Calculations on W/Cu(110) (single adatom) with transition-state theory on PBEsol with r2SCAN+rVV10's prefactor (remark: the same calculation in r2SCAN+rVV10 missed its lab check on barriers; the adatom is metastable, as it's lower once it enters or rearranges the surface; functionals disagree on its spin; the prefactor is assumed, and may be tenfold off; only a scale, as the barrier is under 3 kT) yield a rate per path of exchange with a surface atom (250 °C) of 3.1e+11 s⁻¹ and a rate per path of exchange with a surface atom (400 °C) of 5.2e+11 s⁻¹.